Simulation summary

PBE0-D3(BJ) predicts that the gas-phase reaction Si(iBu)F3 → SiHF3 + Me2C=CH2 has a magnitude of the transition state's imaginary frequency of 538 cm-1, a C-H distance in the transition state (breaking bond) of 1.883 Å, a Si-C distance in the transition state (breaking bond) of 2.036 Å and a Si-H distance in the transition state (forming bond) of 1.568 Å.
r2SCAN predicts that an In atom (with a share of the trapped electrons; neighbours O at 2.20, 2.21, 2.33, 2.37 and 2.39 Å; nearest metal In at 3.18 Å; 2.86 Å from the defect) at interstitial H (charge -1; as a hydroxyl; nearest metals Zn at 2.5 Å, In at 2.7 Å, In at 2.7 Å, In at 2.9 Å and Ga at 3.1 Å) in amorphous In-Ga-Zn oxide (In:Ga:Zn = 4:2:3) (remark: such values missed their lab check, which had only other elements; a learned potential made the glass; it may ionize in a larger cell; metals trap two of the electrons, and in HSE06 such forms are almost never as stable as charge +1; the sign means little, as η is near 1) has a quadrupole coupling C_Q of ¹¹⁵In of 74 MHz and a field-gradient asymmetry η of 0.94.